TiTaN (Pnma), (100) surface, ending in Ta over Ta | r2SCAN meta-GGA | work function: 3.8 eV
LuBa$_2$SbO$_6$ (Fm$\bar{3}$m, no. 225), (100) face, top layer LuSbO$_4$, then O, from the bulk band edges | HSE06 hybrid DFT | ionization potential: 6.5 eV